We ran r2SCAN with HSE06 band edges on Pt on Hf's site in HfZrO4 in P-1 (an ordered alloy) and found that its lowest stable net charge is -4 e.
When Na on Nb's site in ferroelectric LiNbO3 in R3c is calculated with HSE06 hybrid DFT, the lowest stable net charge is -4 e.